Calculated properties

ordered Ge0.75Si0.25 (No. 186), -1.6% biaxial strain in the (0001) plane / GGA-PBEsol / strain normal to the (0001) plane 0.595 %
ordered In0.5Al0.5P0.5Sb0.375As0.125 (No. 160), -0.5% biaxial strain in the (0001) plane / GGA-PBE / strain normal to the (0001) plane 0.263 %
Bi2CuLiS6 (No. 146), -1.2% biaxial strain in the (0001) plane / GGA-PBEsol / strain normal to the (0001) plane 1.483 %
VCrSe2Te2 (No. 187), -1.5% biaxial strain in the (0001) plane / rev-vdW-DF2 / strain normal to the (0001) plane 1.091 %
BiCu3S3 (R-3), +1.6% biaxial strain in the (0001) plane / GGA-PBEsol / strain normal to the (0001) plane -1.362 %
LiF2H (No. 166), +2% biaxial strain in the (0001) plane / GGA-PBE / strain normal to the (0001) plane -0.555 %
Mo3TiS8 (No. 187), -3% biaxial strain in the (0001) plane / r2SCAN+D3(BJ) / strain normal to the (0001) plane 1.155 %
ilmenite-type lithium metaarsenate (No. 148), -0.8% biaxial strain in the (0001) plane / GGA-PBEsol / strain normal to the (0001) plane 0.228 %
ordered Hf0.5Zr0.5Se2 (No. 166), +3% biaxial strain in the (0001) plane / GGA-PBEsol / strain normal to the (0001) plane -1.526 %
LiYSi (No. 189), -1.2% biaxial strain in the (0001) plane / GGA-PBEsol / strain normal to the (0001) plane 0.770 %
ReMo3S8 (No. 187), -1.5% biaxial strain in the (0001) plane / PBE+D3(BJ) / strain normal to the (0001) plane 0.845 %
manganese sulfide (No. 166), -2.4% biaxial strain in the (0001) plane / GGA-PBEsol / strain normal to the (0001) plane 2.304 %
GeBiSb3Te7 (No. 156), +0.75% biaxial strain in the (0001) plane / r2SCAN+rVV10 / strain normal to the (0001) plane -0.854 %
ordered Ta0.5Nb0.5C (No. 187), -2.4% biaxial strain in the (0001) plane / DFT-LDA / strain normal to the (0001) plane 1.095 %
MgZnO2 (P3m1), +2% biaxial strain in the (0001) plane / GGA-PBE / strain normal to the (0001) plane -2.201 %
Al4Ni2CoRu (No. 166), +1.6% biaxial strain in the (0001) plane / GGA-PBE / strain normal to the (0001) plane -0.796 %
ordered Ge0.2Si0.8C (No. 160), +1.5% biaxial strain in the (0001) plane / GGA-PBE / strain normal to the (0001) plane -0.276 %
corundum-type indium oxide (No. 167), -1% biaxial strain in the (0001) plane / GGA-PBE / strain normal to the (0001) plane 1.027 %
NiZn2O3 (No. 164), -2% biaxial strain in the (0001) plane / GGA-PBE / strain normal to the (0001) plane 1.883 %
Ti5V2C2N5 (R3m), -3% biaxial strain in the (0001) plane / GGA-PBE / strain normal to the (0001) plane 2.055 %
WNbSe3Te (No. 156), -1.5% biaxial strain in the (0001) plane / PBE+D3(BJ) / strain normal to the (0001) plane 0.721 %
ordered NiGe0.25Si0.75 (No. 146), +0.5% biaxial strain in the (0001) plane / GGA-PBE / strain normal to the (0001) plane -0.546 %
ordered Mg0.25Zn0.75O (No. 156), +1% biaxial strain in the (0001) plane / r²SCAN / strain normal to the (0001) plane -1.078 %
Ni2PtMn3Sb3 (No. 156), -2% biaxial strain in the (0001) plane / GGA-PBEsol / strain normal to the (0001) plane 2.046 %